Calculated properties

We ran PBEsol ΔSCF on r2SCAN+rVV10 geometries on a Cl atom (bonded to Nb; Cl-Nb 2.36 Å; one of 4 alike) of intact adsorbed NbCl5 on α-cristobalite SiO2 (101) with silanol number αOH = 4.9 nm⁻² (single silanols) (coverage = 0.61/nm2) (remark: not checked against measurements) and found that its core-level Cl 2p3/2 binding-energy shift (relative to Cl bonded to Nb in gaseous NbCl5, 2.27 Å from its heavy neighbour) is -1.44 eV. When a Cl atom (bonded to Ti, and to Hf of the surface; one of 3 alike) of intact adsorbed TiCl4 on clean (-111) face of HfO2 in the monoclinic phase (coverage = 0.76/nm2) is calculated with r2SCAN ΔSCF on r2SCAN+rVV10 geometries (remark: not checked against measurements), the core-level Cl 2p3/2 binding-energy shift (relative to Cl bonded to Ti in gaseous TiCl4) is -1.78 eV, the initial-state part of the Cl 2p3/2 shift (relative to Cl bonded to Ti in gaseous TiCl4) is -0.63 eV and the final-state (screening) part of the Cl 2p3/2 shift (relative to Cl bonded to Ti in gaseous TiCl4) is -1.15 eV. We ran RPBE ΔSCF on r2SCAN+rVV10 geometries on a Cl atom (bonded to 3 Ru of the surface; one of 2 alike) of reacted GeCl4 (split into Cl2Ge (on O and Ru) and 2 × Cl (on Ru)) on Ru(0001)-(2×2) with 0.25 ML of O in hcp sites (coverage = 0.99/nm2) (remark: not checked against measurements; other products may be lower) and found that its core-level Cl 2p3/2 binding-energy shift (relative to Cl bonded to Ge in gaseous GeCl4, after adding the adsorbate-free surface's work function) is -2.87 eV. When a Cl atom (in Cl2HSi; bonded to Si; one of 2 alike) of reacted SiHCl3 (split into Cl2H2OSi (with OH from the slab, with no bond to the surface) and Cl (on Al)) on non-crystalline Al2O3 carrying 7.2 OH per nm² of surface (coverage = 0.90/nm2) is calculated with PBEsol ΔSCF on r2SCAN+rVV10 geometries (remark: not checked against measurements; one small patch, and a learned potential made the glass; the surface is metastable, as it has a lower form; other products may be lower), the core-level Cl 2p3/2 binding-energy shift (relative to Cl bonded to Si in gaseous SiHCl3) is -1.47 eV. We ran PBEsol ΔSCF on r2SCAN+rVV10 geometries on a Cl atom (bonded to Si of the surface) of reacted HfCl4 (split into Cl3FHf (with F from the slab, on F) and Cl (on Si)) on Si(100)-(2×1) with two F atoms per dimer, one at each end (coverage = 0.85/nm2) (remark: not checked against measurements; other products may be lower) and found that its core-level Cl 2p3/2 binding-energy shift (relative to Cl bonded to Hf in gaseous HfCl4) is -1.16 eV. We ran PBEsol ΔSCF on r2SCAN+rVV10 geometries on a Cl atom (in Cl2P; bonded to P) of reacted PCl3 (split into Cl2P (on Ir and O) and Cl (on Ir)) on Ir(111), with a quarter layer of O in fcc hollows (2×2) (coverage 0.98 per nm²) (remark: not checked against measurements; other products may be lower) and found that its core-level Cl 2p3/2 binding-energy shift (relative to Cl bonded to P in gaseous PCl3, after adding the adsorbate-free surface's work function) is -1.60 eV. We ran r2SCAN ΔSCF on r2SCAN+rVV10 geometries on a Cl atom (bonded to 3 Mo of the surface; one of 2 alike) of reacted Cl2 (split into 2 × Cl (on Mo)) on bare Mo(110) (coverage 0.89 per nm²) (remark: not checked against measurements; other products may be lower) and found that its core-level Cl 2p3/2 binding-energy shift (relative to Cl bonded to Cl in gaseous Cl2, after adding the adsorbate-free surface's work function) is -3.86 eV, its initial-state part of the Cl 2p3/2 shift (relative to Cl bonded to Cl in gaseous Cl2, after adding the adsorbate-free surface's work function) is -0.17 eV and its final-state (screening) part of the Cl 2p3/2 shift (relative to Cl bonded to Cl in gaseous Cl2, after adding the adsorbate-free surface's work function) is -3.69 eV.